Crystal  Case  Functional  Remark  Nuclear quadrupole coupling constant C_Q of ¹⁷O [MHz]
a-InGaZnO₄ (cooling rate 3 K/ps)  O atom (bonded to 3 In and 1 Zn; 3.52 Å from the defect) at interstitial H (charge -1; as a hydroxyl; nearest metals In at 2.3 Å, Ga at 2.5 Å, In at 2.5 Å, Ga at 2.8 Å and Zn at 3.0 Å)  HSE06 on r2SCAN geometries  such values missed their lab check; a learned potential made the glass; metals trap two of the electrons, and in HSE06 such forms are almost never as stable as charge +1  -2.60